Q: What does r2SCAN meta-GGA give for a Zn atom (neighbours O at 1.97, 1.98, 2.04, 2.06 and 2.15 Å; nearest metal Zn at 2.81 Å; 3.72 Å from the defect) at interstitial H (charge 0; as H on metal; nearest metals Zn at 1.8 Å, Zn at 1.8 Å, In at 3.6 Å, In at 3.6 Å and Zn at 3.6 Å) in amorphous InZnO_x (In/Zn = 1/1) (remark: a learned potential made the glass; the isotropic part lacks core polarization; this form is never the stable one in HSE06)?
A: The ⁶⁷Zn Fermi contact coupling constant is -5.8 MHz, the smallest-magnitude ⁶⁷Zn A-tensor principal component is -4.5 MHz, the intermediate-magnitude principal component of the zinc-67 hyperfine interaction is -6.0 MHz and the ⁶⁷Zn HFC tensor principal value of greatest magnitude is -7.0 MHz.

Task: estimate the r2SCAN meta-GGA result for Al-doped m-HfO2 (P21/c), 12.5 cat% Al, with 3.12% compensating O vacancies (clamped to the polar phase's (111) plane at +2% biaxial strain, in its own lowest orientation, one quasi-random Hf28Al4O62 cell) (remark: not checked against measurements; the monoclinic phase is strongly distorted).
Answer: average clamped static dielectric constant 22.4, out-of-plane static dielectric constant at constant strain, long axis about 55° and twofold axis about 55° off the film normal, the normal lying in its acute angle 18.3, direction-averaged optical permittivity 4.29, smallest principal static relative permittivity, strain-clamped 16.5, intermediate principal static κ at fixed strain 22.0 and largest principal low-frequency dielectric constant, clamped (fixed strain) 28.7

Q: What does r2SCAN meta-GGA give for a free-standing 0.62 nm thick (100) film of Ag in Fm-3m (3 atomic layers) (remark: this method missed its lab check on elements' work functions)?
A: The work function Φ is 4.27 eV.

Q: What does r²SCAN+rVV10 give for Ir(111), with a quarter layer of O in fcc hollows (2×2), after adsorbing 3.9 Cl per nm² (1.02 nm² cell)?
A: The avg. Bader partial charge, added Cl on 1 Ir is -0.36 e and the d(Cl-Ir), mean for added Cl bonded to 1 Ir is 2.287 Å.

Q: What does CCSD(T)//PBE0-D3(BJ) give for the gas-phase reaction Ir(iPr-amd)(CO)2 + NH3 → Ir(NH2)(CO)2 + HiPr-amd (iPr-amd: N,N'-diisopropylacetamidinato) (remark: not checked against measurements; the saddle lies below the separated products; the barrier from the reactants' complex may be much higher)?
A: The H_TS − ΣH(separated reactants) at 298 K, one step is 10.2 kJ mol⁻¹.

Q: What does ωB97M-V//ωB97X-D3(BJ) give for the gas-phase dissociation ZrCpMe⁺ → ZrCp + CH3⁺ (remark: not checked against measurements; a ground state's spin is unsure)?
A: The energy change on dissociation at 0 K is 7.13 eV.

Task: estimate the a mean-field microkinetic model on optB88-vdW//rev-vdW-DF2 (worse than guessing on published processes) result for thermal ALD of Ni2Si on Ni-terminated δ-Ni2Si(100) (axes b < a < c) from Ni(iPr-dad)2, then SiH2Cl2 (doses: 10 Pa for 2 s then 100 Pa for 10 s, with 5 s purges, iPr-dad: 1,4-diisopropyl-1,4-diazabutadiene) (remark: this model missed its lab check; growth from the precursor alone may be false; the model has no sink for the precursor's carbon, so any that stays limits growth; some by-products' volatility is assumed; self-limited growth, off the film's composition, with solid Si3N4 favoured).
Answer: net Ni deposition per ALD cycle at 200 °C 2.0 atoms/nm² and net Si deposition per ALD cycle at 200 °C 2.9 atoms/nm²

Task: estimate the PBEsol on r²SCAN+rVV10 geometries result for a short-circuited TiN(111)/AlN(0001)/TiN(111) capacitor with a wurtzite film and Ti-terminated electrodes (10 cation planes thick, rock-salt TiN strained to fit the film, abrupt single-domain model) (remark: the same calculation in r2SCAN+rVV10 missed its lab check; sensitive to spin; includes any change in the interface's bonding).
Answer: Δφ_Bn on switching P from pointing toward the electrode to pointing away from it -0.31 eV

Task: estimate the r²SCAN ΔSCF on HSE06 geometries result for a Si atom (bonded to 2 O at 1.59 to 1.63 Å and 2 N at 1.72 to 1.78 Å; 2.5 Å from the defect's centre; 1.5 Å into the amorphous Si4O5N2 from the interface) at a Si dangling bond (backed by two N and one O) (charge +1; 1.4 Å into the amorphous Si4O5N2 from the interface) in a stack of Si4O5N2-covered Si(001) (remark: atoms' shifts narrowly missed their lab check; one small model of the interface; the frozen core made Si's shifts 12% too large in test molecules).
Answer: Si 2p BE shift vs. the same atom without the defect 1.14 eV

Q: What does scalar-relativistic LDA give for an isolated pair of neutral Si and Kr atoms (lowest electronic state found, head-on collision, by centre-of-mass energy) (remark: not checked against measurements)?
A: The r_min at 1 eV is 2.077 Å, the r_min at 3 eV is 1.866 Å, the r_min at 10 eV is 1.589 Å, the r_min at 30 eV is 1.321 Å, the r_min at 100 eV is 1.009 Å and the r_min at 300 eV is 0.733 Å.

Task: estimate the DFT-LDA result for Ba-substituted polar orthorhombic ZrO2 with Ba on 6.25% of cation sites and 3.12% of the O sites vacant to compensate it ((111) film at +2% biaxial strain, one quasi-random Zr30Ba2O62 cell) (remark: not checked against measurements; the polar phase is strongly distorted).
Answer: a 5.235 Å, b-axis lattice parameter 5.057 Å and lattice constant c 5.130 Å

Q: What does HSE06 hybrid DFT give for N2 at an sulfur site in freestanding monolayer 2H-WS2 (remark: the same atoms are lower as another defect; a lower bound, as the guest's own compounds aren't counted; not checked against measurements)?
A: The E_f (q = 0, W-rich, μ_N from N2 gas) is 2.50 eV and the E_f (q = 0, S-rich, μ_N from N2 gas) is 3.87 eV.

Task: estimate the DFT-LDA result for La- and W-codoped o-ZrO2 (Pca2₁), La at 6.25% and W at 3.12% of the cation sublattice (stress-free, one quasi-random Zr29La2WO64 cell, single domain, axis 1 the long one and 3 along the polarization as counted from fluorite) (remark: not checked against measurements).
Answer: piezoelectric charge coefficient (d33) -4.4 pm/V, piezoelectric charge coefficient (d31) -1.5 pm/V, piezoelectric charge coefficient (d32) -2.3 pm/V, piezoelectric charge coefficient (d15) -2.1 pm/V, piezoelectric charge coefficient (d24) 9.9 pm/V and piezoelectric strain coefficient d33,f of a laterally clamped film, along c -5.78 pm/V

Task: estimate the ωB97M-V//r²SCAN+rVV10 result for tBuNH2 adsorbed on hydroxylated α-Al2O3(0001), with 15.3 bridging OH per nm² (coverage 0.73 per nm², intact) (remark: not checked against measurements).
Answer: adsorption energy (negative if bound) -0.67 eV

Task: estimate the HISS result for S on O's site next to a vacancy of O in alpha-quartz SiO2 in P3221 (net spin 1 μB at charge -1 and 0 μB at charge -2, in a metastable form at charge -2) (remark: the same atoms are lower as another defect; such barriers missed their lab check, and real ones can be far lower).
Answer: ΔE_b for electron capture, q = -1 (classical, from potential energy curves along the configuration coordinate) 0.59 eV and Marcus-theory energy barrier to electron capture, initial charge -1 0.43 eV

Q: What does ωB97M-V//ωB97X-D3(BJ) give for gaseous Ga(acac)3 (name: tris(acetylacetonato)gallium)?
A: The C 2p contribution to the orbital occupied by the extra electron at the optimized anion geometry is 64 %, the O 2p contribution to the orbital occupied by the extra electron at the optimized anion geometry is 22 %, the H 1s contribution to the orbital occupied by the extra electron at the optimized anion geometry is 9 %, the fraction of the relaxed anion's excess-electron orbital outside the occupied free-atom shells is 5 % and the rms radius of the added electron's orbital at the anion equilibrium geometry is 2.1 Å.